First-principles data

- reaction Sc(CH3CH(CH2)CH3)Cp2* + H* → ScCp2* + CH3CH(CH3)CH3* on Al/Sc-terminated Al3Sc(111): rev-vdW-DF2 Sc–C distance in the transition state, breaking bond 2.40 Å, C-H separation at the saddle point for the nascent bond 1.94 Å, modulus of the imaginary harmonic frequency of the transition structure on a rigid slab 247 cm⁻¹, net charge on the adsorbate at the saddle point (Bader partitioning) -0.65 e, zero-point vibrational energy correction to the forward reaction barrier -0.06 eV